Calculated properties

monoclinic cobalt(III) fluoride (C2/c), (31-1) slab, top layer 2 F, then F by r2SCAN+U -> outward displacement of the outermost F atoms relative to the slab centre 0.44 Å
orthorhombic chromium monoboride (Cmcm), (001) slab, top layer CrB, then CrB by r2SCAN -> outward displacement of the outermost B atoms relative to the slab centre -0.01 Å, outward displacement of the outermost Cr atoms relative to the slab centre 0.05 Å